YMn2Si2 in I4/mmm by r²SCAN → largest atomic moment 2.38 μB, magnetisation 0.00 T, size of the spin polarisation at Fermi level 0.00 %, lead of parallel spins over the best other order -28 meV per magnetic atom [lab value: ordered moment 2.4 μB (for Mn)]
Fe8AuSe15 in P1 by r²SCAN → largest atomic moment 3.32 μB, magnetisation 0.02 T, lead of parallel spins over the best other order -125 meV per magnetic atom